Si dangling bond back-bonded to three C atoms near the SiO2/4H-SiC(11-20) interface, 0.8 Å into the 4H-SiC from interface 1, total charge 0, reaction: Si-H + H2O → Si-OH + H2 by r²SCAN (remark: one path at one site in one model; more than one step, with one saddle converged; the reactants have a lower arrangement; the products have a lower arrangement; only H's modes are counted; not checked against measurements) -> vibrational zero-point term in the forward activation barrier for ¹H -0.142 eV, zero-point energy of the transition state minus that of the reactant state, with deuterium -0.101 eV, ZPE correction to the reverse activation energy (H) -0.085 eV, zero-point energy correction to the reverse barrier for deuterium -0.060 eV, zero-point energy correction to the reaction energy, with hydrogen -0.057 eV, ZPE(final state) − ZPE(initial state), D isotope -0.041 eV
missing O atom near the interface of a HfSiO4 film on Si(001), 0.9 Å into the amorphous HfSiO4 from interface 1, the upper (001) face of Si against HfSiO4, total charge +1, reaction: among the atoms of Si-H-Si, a step that breaks Si-H and forms Si-Si, O-Hf and O-H by r²SCAN (remark: one path at one site in one model; a more direct path may be much lower; only H's modes are counted; not checked against measurements) -> vibrational zero-point term in the forward activation barrier for ¹H -0.060 eV, zero-point energy of the transition state minus that of the reactant state, with deuterium -0.042 eV, ZPE correction to the reverse activation energy (H) -0.149 eV, zero-point energy correction to the reverse barrier for deuterium -0.105 eV, zero-point energy correction to the reaction energy, with hydrogen 0.089 eV, ZPE(final state) − ZPE(initial state), D isotope 0.063 eV
•Ge≡Ge3 defect near the GeO2/Ge(001) interface, 0.9 Å into the Ge from interface 1, total charge 0, reaction: Ge-Cl + H2O → Ge-OH + HCl by r²SCAN (remark: one path at one site in one model; the products have a lower arrangement; only H's modes are counted, with one too many at the saddle; not checked against measurements) -> vibrational zero-point term in the forward activation barrier for ¹H -0.123 eV, zero-point energy of the transition state minus that of the reactant state, with deuterium -0.087 eV, ZPE correction to the reverse activation energy (H) -0.027 eV, zero-point energy correction to the reverse barrier for deuterium -0.019 eV, zero-point energy correction to the reaction energy, with hydrogen -0.097 eV, ZPE(final state) − ZPE(initial state), D isotope -0.068 eV
Si dangling bond back-bonded to three O atoms near the interface of SiO2 on Si0.5Ge0.5(001) strained to Si, 3.6 Å into the amorphous SiO2 from interface 2, total charge 0, reaction: Si-H + H2O → Si-OH + H2 by r²SCAN (remark: one path at one site in one model; an end point may not be fully relaxed; the products have a lower arrangement; only H's modes are counted; not checked against measurements) -> vibrational zero-point term in the forward activation barrier for ¹H -0.150 eV, zero-point energy of the transition state minus that of the reactant state, with deuterium -0.106 eV, ZPE correction to the reverse activation energy (H) 0.018 eV, zero-point energy correction to the reverse barrier for deuterium 0.013 eV, zero-point energy correction to the reaction energy, with hydrogen -0.167 eV, ZPE(final state) − ZPE(initial state), D isotope -0.118 eV
an O vacancy near the interface of amorphous La2O3 on amorphous SiO2, 5.9 Å into the amorphous SiO2 from interface 1, total charge 0, reaction: Si-Si + H2O → Si-OH + H-Si by r²SCAN (remark: one path at one site in one model; only H's modes are counted; not checked against measurements) -> vibrational zero-point term in the forward activation barrier for ¹H -0.151 eV, zero-point energy of the transition state minus that of the reactant state, with deuterium -0.107 eV, ZPE correction to the reverse activation energy (H) -0.090 eV, zero-point energy correction to the reverse barrier for deuterium -0.064 eV, zero-point energy correction to the reaction energy, with hydrogen -0.061 eV, ZPE(final state) − ZPE(initial state), D isotope -0.043 eV
near-interface V_S, amorphous HfO2 on 1L WS2, 1.5 Å into the monolayer WS2 from interface 2, total charge +1, reaction: H in the S vacancy → the vacancy + H on a nearby anion by r2SCAN+rVV10 (remark: one path at one site in one model; the products have a lower arrangement; only H's modes are counted; not checked against measurements) -> vibrational zero-point term in the forward activation barrier for ¹H 0.006 eV, zero-point energy of the transition state minus that of the reactant state, with deuterium 0.004 eV, ZPE correction to the reverse activation energy (H) -0.118 eV, zero-point energy correction to the reverse barrier for deuterium -0.084 eV, zero-point energy correction to the reaction energy, with hydrogen 0.124 eV, ZPE(final state) − ZPE(initial state), D isotope 0.088 eV
a regular Si-O bond near the interface of orthorhombic HfO2(100) on amorphous SiO2, 0.6 Å into the amorphous SiO2 from interface 1, total charge 0, reaction: Si-O + H2 → Si-H + H-O by r²SCAN (remark: one path at one site in one model; may include a change elsewhere in the stack; only H's modes are counted; not checked against measurements) -> vibrational zero-point term in the forward activation barrier for ¹H 0.132 eV, zero-point energy of the transition state minus that of the reactant state, with deuterium 0.094 eV, ZPE correction to the reverse activation energy (H) -0.101 eV, zero-point energy correction to the reverse barrier for deuterium -0.071 eV, zero-point energy correction to the reaction energy, with hydrogen 0.233 eV, ZPE(final state) − ZPE(initial state), D isotope 0.165 eV